Compound & Case & Functional & Remark & Energy relative to the antipolar Pbca film [meV per formula unit] \\
\hline
ZrO$_2$ in the tetragonal P42/nmc structure with La replacing 12.5% of the cations, charge-balanced by vacancies on 3.12% of the O sites & film constrained in plane to the (111) net of the polar phase, biaxially strained by -2%, own lowest-energy orientation, alloy modeled by one Zr$_{28}$La$_4$O$_{62}$ SQS & r2SCAN meta-GGA & the same calculation in r2SCAN+rVV10 missed its lab check; the tetragonal cell is distorted, and is tetragonal only on average & -49.6 \\